YLuAlN3 (Imm2), at 4 GPa; GGA-PBE; conduction-band effective mass 0.26 m₀
Li4TeO5 (P-1), -3% biaxial strain in the (010) plane; GGA-PBEsol; conduction-band effective mass 0.68 m₀